RPBE predicts that grain boundary diffusion of Cl along the Σ5 (210)[001] symmetric tilt grain boundary in fcc Au (remark: the same calculation in r2SCAN missed its lab check) has a ΔE_seg (reference: most stable solute site in bulk Au, negative = segregation favored) of -0.53 eV.